Calculated properties

Crystal  Space group  Case  Theory  Remark  Result
NbSe2  P-6m2  Ti_Nb (site 3 of 3), 1 in 12  SOGGA  doubtful: it includes the strain energy of another functional's geometry  energy of substitution -0.10 eV
WVO5  P4/n  -  PET-OMat-S (machine-learned potential)  -  bulk elastic modulus 36 GPa
CsRbAg6Te4  C2/m  -  MACE-MPA-0 (machine-learned potential)  -  mean atomic volume 39.3 Å^3/atom
Fe8RuMo3  P3m1  neutral V_Fe (site 4 of 4), 36-atom cell  DFT-r2SCAN  doubtful  density of states within about 0.4 eV of the Fermi energy 1.030 states/eV per atom; spin polarization near the Fermi level -10.95 %; cell spin magnetic moment 51.01 Bohr magnetons; largest atomic spin magnetic moment 2.491 Bohr magnetons